Q: What does r2SCAN+rVV10 give for Br6 Cd1 Np1 [C2/m]?
A: The hole density of states mass is 7.3 m_e, the effective density of valence states at 300 K is 4.9e+20 per cm³ and the distance to the next valence band of its spin is 0.01 eV.

Q: What does r2SCAN+rVV10 give for As1 Se1 Si1 [Pnna]?
A: The hole density of states mass is 3.7 m_e, the effective density of valence states at 300 K is 1.8e+20 per cm³ and the distance to the next valence band is 0.00 eV.

Q: What does r2SCAN+rVV10 give for RbF·2H2O [Pmc2_1]?
A: The hole density of states mass is 6.5 m_e, the effective density of valence states at 300 K is 4.2e+20 per cm³ and the distance to the next valence band is 0.09 eV.

Task: estimate the r2SCAN+rVV10 result for C26H24Cd2N6O14 [P-1].
Answer: hole density of states mass 13 m_e, effective density of valence states at 300 K 1.2e+21 per cm³ and distance to the next valence band 0.00 eV

Task: estimate the r2SCAN+rVV10 result for C6H14CuN2O6 [P21].
Answer: hole density of states mass 7.5 m_e, effective density of valence states at 300 K 5.1e+20 per cm³ and distance to the next valence band of its spin 0.15 eV

Q: What does r2SCAN+U+rVV10 give for Cl1 Fe1 H1 O1 [P2_1/c]?
A: The hole density of states mass is 20 m_e, the effective density of valence states at 300 K is 2.2e+21 per cm³ and the distance to the next valence band of its spin is 0.00 eV.

Task: estimate the r2SCAN+rVV10 result for Al1 In2 Sb1 Se6 [C2/c].
Answer: hole density of states mass 1.9 m_e, effective density of valence states at 300 K 6.8e+19 per cm³ and distance to the next valence band 0.11 eV

Q: What does r2SCAN+rVV10 give for C12H12NaO12Tb [C222_1]?
A: The hole density of states mass is 5.5 m_e, the effective density of valence states at 300 K is 3.2e+20 per cm³ and the distance to the next valence band is 0.26 eV.